Formula; Case; Method; Remark; Reaction energy per added molecule (on going from 3.49 to 5.23 per nm², negative if favourable) [eV]
clean rutile TiO2 (110) surface; ordered monolayer of C6H6O (R-OH → RO* + H*, R = phenyl, H* on a surface anion); r²SCAN+rVV10 on rev-vdW-DF2 geometries; "not checked against measurements; sensitive to the slab's thickness; a small difference, which magnifies errors; at one density or more, not every molecule is bonded to the surface; at one density or more, protons moved, so the layer isn't quite the equation's product"; -0.5